Computed values

interface between Au (111) and HfO2 (101) (tetragonal zirconia structure) / r2SCAN+rVV10 with HSE06 band edges / Ec − EF at the interface 2.90 eV; vs experimental value: Au on HfO2: Schottky barrier for electrons = 3.7 eV (film, internal photoemission)